Computed values

1. spinel cadmium indium oxide in Fd-3m: PBEsol frequency of the lowest Γ-point optical mode (negative values denote imaginary frequencies) 81.59 cm^-1
2. InGaScAlO6 in Cm, +1.5% biaxial strain in the (001) plane: MACE-MPA-0 (machine-learned potential) total energy per atom referenced to zero strain 4.758 meV atom⁻¹, average in-plane normal stress (+ tensile, − compressive) 4.074 GPa